With transition-state theory on HSE06-D3(BJ)//r2SCAN+rVV10, we obtain for the reaction O-H* + RuCp2 → O-Ru(C5H5)* + CpH (RuCp2 = bis(cyclopentadienyl)ruthenium) on OH-covered m-HfO₂(1̄11) (terminal hydroxyls: 2.3 nm⁻², bridging hydroxyls: 2.3 nm⁻²) (at a gas pressure of 10 Pa, in a 1.31 nm² simulation cell) (remark: r2SCAN+rVV10 missed its lab check on sticking probabilities; the reference surface relaxed to a lower form) an Arrhenius E_a of the reaction from the adsorbed state at 250 °C of 2.06 eV, a common logarithm of the forward reaction rate coefficient (per second, from the adsorbed state) at 250 °C of -7.8, a log10 of the reverse rate constant in s⁻¹ at 250 °C of 9.1 and a log10 of the reaction probability per impingement at T = 250 °C of -15.9. Calculations on the reaction Mo(CO)6 → Mo(CO)5* + CO* at a full inhibitor layer of butanethiol (bound by BuSH → C4H9S* + ½ H2; 5.6 per nm²) on bare TiN(100) (1.78 nm² cell, gas at 10 Pa) with transition-state theory on optB88-vdW//r2SCAN+rVV10 (remark: not checked against measurements; from a constrained structure, not a true saddle; its electronic state is in doubt; the final products' energy is unknown; the reference layer relaxed to a lower form; with estimated vibrations) yield a log10(net TOF / s⁻¹) at 150 °C, without competing reactions of -58.4, a log10(net TOF / s⁻¹) at 250 °C, without competing reactions of -47.7 and a log10(net TOF / s⁻¹) at 350 °C, without competing reactions of -40.3. With optB88-vdW//r2SCAN+rVV10, we obtain for the reaction Mo(CO)6 → Mo(CO)5* + CO on α-cristobalite SiO₂(101) surface with 4.9 OCH₃ groups per nm² (supercell area of 1.63 nm²) (remark: not checked against measurements) a reaction energy from the separated reactants to the adsorbed products of 0.46 eV, an energy of the separated products relative to the separated reactants of 0.58 eV and an E_des of the gaseous product of 0.13 eV. With transition-state theory on r2SCAN+rVV10, we obtain for the reaction HfCl4 → HfCl3* + Cl* at a full inhibitor layer of (tert-butyl)(dimethylamino)dimethylsilane (bound by SiMe2(tBu)(NMe2) → SiC8H20N* + ½ H2; 2.0 per nm²) on clean W(110) surface (at a gas pressure of 10 Pa, in a 1.48 nm² simulation cell) (remark: not checked against measurements; from a constrained structure, not a true saddle; the inhibitors move aside, over an unknown barrier; the top may be a constrained point on the way into the layer; with estimated vibrations) a log10(net TOF / s⁻¹) at 150 °C, without competing reactions of -14.6, a log10(net TOF / s⁻¹) at 250 °C, without competing reactions of -11.9 and a log10(net TOF / s⁻¹) at 350 °C, without competing reactions of -10.1. With transition-state theory on r2SCAN+rVV10, we obtain for the reaction [C6H6N]* + HfCp2Me2 → Me* + [C6H6N]Hf(C5H5)2Me (HfCp2Me2 = bis(cyclopentadienyl)dimethylhafnium) at a full inhibitor layer of aniline (bound by aniline → C6H6N* + ½ H2; 5.4 per nm²), less one molecule per cell, on clean Cu(111) surface (at a gas pressure of 10 Pa, in a 1.48 nm² simulation cell) (remark: not checked against measurements; a surface atom is drawn up, over an unknown barrier; an inhibitor lifts off the surface, over an unknown barrier; from a constrained structure, not a true saddle; with estimated vibrations) an Arrhenius E_a of the reaction from the adsorbed state at 250 °C of 1.69 eV, a log10 of the first-order pre-exponential factor for reaction of the adsorbed species in s⁻¹ at 250 °C of 12.0, a common logarithm of the forward reaction rate coefficient (per second, from the adsorbed state) at 250 °C of -4.2, a log10 of the reverse rate constant in s⁻¹ at 250 °C of 6.8 and a log10 of the reaction probability per impingement at T = 250 °C of -17.8. With transition-state theory on optB88-vdW//r2SCAN+rVV10, we obtain for bis(ethylcyclopentadienyl)ruthenium adsorbed on a full inhibitor layer of aniline (bound by aniline → C6H6N* + ½ H2; 4.0 per nm²), less one molecule per cell, on (0001)-oriented Ru with a (2×2) superstructure of hcp-bound O (one O per four surface Ru atoms) (at a gas pressure of 10 Pa, in a 1.76 nm² simulation cell) (remark: not checked against measurements; with estimated vibrations) a lg θ_eq for molecular adsorption at 250 °C, with no reactions considered of -4.8.